Q: What does HSE06@PBE give for a two-dimensional crystal of tin molybdenum oxide SnMoO5 [P21/m] (2 monolayers)?
A: The calculated lowest direct band-gap energy E_dir is 4.617 eV.